When monoclinic barium calcium gallium phosphide (Ba2CaGa2P4) (space group C2/m, monoclinic) is calculated with HSE06, the atomic volume is 25.0 Å³ per atom.

When tetragonal Sc3Ru2Ir intermetallic (space group P4/mmm, tetragonal) is calculated with PBEsol, the mean density of states in a window of roughly ±0.4 eV centred on EF is 0.689 states/eV per atom.